Calculated properties

compound	space group	system	theory	remark	E_f [eV/atom]	experiment
In₂ScAlO₆	P6̄m2, no. 187	-	SevenNet-0 (machine-learned potential)	-	-2.41	-
In₅GaSb₆	P4̄m2, no. 115	-	LDA	doubtful: it includes the strain energy of another functional's geometry	-0.09	-
TeSnO₄	Cmmm, no. 65	-	PBEsol	-	-1.23	-
W10RuNi4	P42/mnm	-	PBE	-	0.05	-
TaIrSi	Pnma, no. 62	-	PET-OMat-S (machine-learned potential)	-	-0.81	-
Li₉Pb₄	P6₃/mmc, no. 194	-	r2SCAN	doubtful: it includes the strain energy of another functional's geometry	-0.35	-
PtNiCu₂Al₄	Pmm2, no. 25	-	BLYP	doubtful: it includes the strain energy of another functional's geometry	-0.48	-
MoSnS4	P-4m2	-	SCAN	doubtful: it includes the strain energy of another functional's geometry	-0.14	-
WMo2Si6	C222	-	PET-MAD-S 1.6 (machine-learned potential)	-	-0.36	-
In₅AlAs₆	Cm, no. 8	-	AM05	doubtful: it includes the strain energy of another functional's geometry	-0.23	-
GeSb₂S₂Te₂	I4̄m2, no. 119	-	PBE	-	0.00	-
NaCuInS₃	Imm2, no. 44	-	PBE	-	-0.37	-
PbSiGe2	P3m1	-	rSCAN	doubtful: it includes the strain energy of another functional's geometry	0.26	-
Sr₂HfTiO₆	P4/mmm, no. 123	-	PBE	doubtful: it includes the strain energy of another functional's geometry	-3.17	-
W2Ta2S3Se5	P3m1	-	optB88-vdW	-	-0.86	-
beta-bismuth monoiodide	C2/m, no. 12	started as C2/m (form 1)	AM05	doubtful: it includes the strain energy of another functional's geometry	-0.43	formation enthalpy = -0.289 eV/atom (298 K)
Ag2PbPBr	Cmmm	-	r2SCAN	-	0.02	-
K2NiF4-type barium orthoplumbate	-	-	PBEsol	doubtful: it includes the strain energy of another functional's geometry	-2.07	-
NiPt₃Al₆	P3m1, no. 156	-	PBEsol	-	-0.90	-
Sr2ZrTiO6	Amm2	-	PBE	-	-3.18	-
CaCdPF	P4/nmm	-	WC	-	-1.91	-
B2 SiRu	-	-	revTPSS	-	-0.78	SiRu (phase not stated): formation enthalpy = -67 kJ/mol, or -0.347 eV/atom (298 K)
ScB₅N₆	Cm, no. 8	-	PET-MAD-S 1.6 (machine-learned potential)	doubtful: it includes the strain energy of another functional's geometry	-1.30	-
RbNa₂Fe₂F₇	I4/mmm, no. 139	-	PBE+U	-	-2.77	-
CdSCl	P21/m	-	PET-OMat-S+D3(BJ) (machine-learned potential)	-	-0.83	-
rhombohedral LAO	R3̄c, no. 167	-	PBE	-	-3.32	formation enthalpy = -1801.6 kJ/mol (perovskite, 298 K)
PbTiN₂	P4/nmm, no. 129	-	PBEsol	-	-0.72	-
InPtZn	Imma, no. 74	-	r2SCAN	doubtful: it includes the strain energy of another functional's geometry	-0.39	-
TiBiO₃	Pm3̄m, no. 221	-	PBE	-	-1.94	-
Mg₄SnSeTe₄	R3m, no. 160	-	LDA	-	-0.73	-
LiSbCr₂O₆	Cmm2, no. 35	-	PBE+U	-	-1.90	-
Ti₂SnCN₂	P3m1, no. 156	-	r2SCAN	doubtful: it includes the strain energy of another functional's geometry	-0.74	-